Simulation summary

Calculations on AlBr$_2$I (P$\bar{1}$) (at 2 gigapascals) with PET-OMat-S+D3(BJ) (machine-learned potential) yield a volume of 29.3 Å³ per atom.
With MACE-MPA-0 (machine-learned potential), we obtain for TiCrNiAl (F-43m) a volume of 13.4 Å³ per atom.